With RPBE, we obtain for Cr_1 on Ru(0001) (remark: the same calculation in r2SCAN+rVV10 missed its lab check on barriers; functionals disagree on its spin) a lowest hopping diffusion barrier of 0.207 eV. With r2SCAN+rVV10, we obtain for an individual Co adatom on Cu(100) in the presence of 0.25 ML of coadsorbed O (remark: not checked against measurements; the added element's arrangement is assumed) a lowest hopping diffusion barrier of 1.112 eV. With RPBE, we obtain for Ni_1 on Ta(100) (remark: the same calculation in r2SCAN+rVV10 missed its lab check on barriers) a lowest hopping diffusion barrier of 1.113 eV and an activation barrier for atomic exchange between the adatom and the surface layer of 1.788 eV. Calculations on V adatom on θ-TaN(0001) with 1 ML NH at the next N sites with r2SCAN+rVV10 (remark: this method missed its lab check on barriers; the program warned about an electronic state; the slab's magnetism may be an artefact; an idealized termination) yield a lowest hopping diffusion barrier of 1.454 eV. With HSE06//r2SCAN+rVV10, we obtain for an isolated Pt adatom on a 1T-ZrS₂ monolayer (remark: the same calculation in r2SCAN+rVV10 missed its lab check on barriers) a lowest hopping diffusion barrier of 0.698 eV. Calculations on an isolated Rh adatom on a 1T-PtSe₂ monolayer with PBEsol (remark: the same calculation in r2SCAN+rVV10 missed its lab check on barriers) yield a lowest hopping diffusion barrier of 0.560 eV. With r2SCAN+rVV10, we obtain for a single Co adatom on Mg(0001) (remark: this method missed its lab check on barriers; the search for paths was incomplete) a lowest hopping diffusion barrier of 0.053 eV and an activation barrier for atomic exchange between the adatom and the surface layer of 0.664 eV. With RPBE, we obtain for Pd_1 on Os(0001) (remark: the same calculation in r2SCAN+rVV10 missed its lab check on barriers) a lowest hopping diffusion barrier of 0.173 eV. Calculations on a single Re adatom on monolayer WS2 with HSE06//r2SCAN+rVV10 (remark: the same calculation in r2SCAN+rVV10 missed its lab check on barriers; the adatom is metastable, as it's lower once it enters or rearranges the surface; assumes that the spin changes freely along the path) yield a lowest hopping diffusion barrier of 0.409 eV. With r2SCAN+rVV10, we obtain for Si_1 on Pt(100) (remark: this method missed its lab check on barriers) a lowest hopping diffusion barrier of 1.584 eV. Calculations on Mg_1 on Au(100) with r2SCAN+rVV10 (remark: this method missed its lab check on barriers) yield a lowest hopping diffusion barrier of 0.689 eV and an activation barrier for atomic exchange between the adatom and the surface layer of 0.296 eV. Calculations on Ag_1 on Zn(0001) with RPBE (remark: the same calculation in r2SCAN+rVV10 missed its lab check on barriers) yield a lowest hopping diffusion barrier of 0.068 eV. With HSE06//r2SCAN+rVV10, we obtain for a single V adatom on uncoated AlN(10-10) (remark: the same calculation in r2SCAN+rVV10 missed its lab check on barriers; assumes that the spin changes freely along the path) a lowest hopping diffusion barrier of 0.415 eV and a second-lowest directional hopping barrier for surface diffusion of 1.726 eV. With rev-vdW-DF2, we obtain for a single Cr adatom on monolayer h-BN (remark: the same calculation in r2SCAN+rVV10 missed its lab check on barriers) a lowest hopping diffusion barrier of 0.012 eV. With RPBE, we obtain for Ta/Al(111) (single adatom, 1.5% biaxial compression) (remark: not checked against measurements) a lowest hopping diffusion barrier of 0.098 eV. With RPBE, we obtain for Mn_1 on Rh(100) (remark: the same calculation in r2SCAN+rVV10 missed its lab check on barriers) a lowest hopping diffusion barrier of 0.592 eV. Calculations on a single Cu adatom on Nb(100) with PBEsol (remark: the same calculation in r2SCAN+rVV10 missed its lab check on barriers) yield a lowest hopping diffusion barrier of 0.749 eV and an activation barrier for atomic exchange between the adatom and the surface layer of 0.974 eV. Calculations on a single nickel adatom on the silicon (100)-(2×1) surface with one hydrogen atom bonded to every dimer atom with rev-vdW-DF2 (remark: the same calculation in r2SCAN+rVV10 missed its lab check on barriers; the adatom is metastable, as it's lower once it enters or rearranges the surface; it may sink or react before it hops; it lies within the top layers, so is no ordinary adatom; the saddle lies beneath the surface) yield a lowest hopping diffusion barrier of 0.589 eV. With r2SCAN+rVV10, we obtain for Ag/Ir(111) (single adatom, 3% biaxial tensile strain) (remark: not checked against measurements; the program warned about an electronic state) a lowest hopping diffusion barrier of 0.125 eV. With PBEsol, we obtain for one adsorbed Sb atom on the bare (110) surface of GaAs (remark: the same calculation in r2SCAN+rVV10 missed its lab check on barriers) a lowest hopping diffusion barrier of 0.297 eV and a second-lowest directional hopping barrier for surface diffusion of 1.118 eV. Calculations on an isolated H adatom on a 1T-SnS₂ monolayer with r2SCAN+rVV10 (remark: this method missed its lab check on barriers; may depend on the cell and k-mesh) yield a lowest hopping diffusion barrier of 0.414 eV. Calculations on Cu_1 on Ag(110) with PBEsol (remark: the same calculation in r2SCAN+rVV10 missed its lab check on barriers) yield a lowest hopping diffusion barrier of 0.298 eV, a second-lowest directional hopping barrier for surface diffusion of 1.264 eV and an activation barrier for atomic exchange between the adatom and the surface layer of 0.329 eV. With rev-vdW-DF2, we obtain for a lone magnesium adatom on monolayer MoTe₂ (remark: the same calculation in r2SCAN+rVV10 missed its lab check on barriers) a lowest hopping diffusion barrier of 0.046 eV.